Calculations on an O atom (bonded to 1 In, 1 Ga and 2 Zn; to 2 In, 1 Ga and 1 Zn without the defect; 3.74 Å from the defect) at interstitial H (charge -1; as a hydroxyl; nearest metals Ga at 2.5 Å, Zn at 2.6 Å, Zn at 2.7 Å, In at 2.7 Å and Zn at 2.8 Å) in InGaZnO4 quenched into the amorphous state at 270 K ps⁻¹ with HSE06 on r2SCAN geometries (remark: such values missed their lab check; a learned potential made the glass; it may ionize in a larger cell; metals trap two of the electrons, and in HSE06 such forms are almost never as stable as charge +1; includes a lasting rearrangement of the glass) yield a C_Q(¹⁷O) of -3.04 MHz.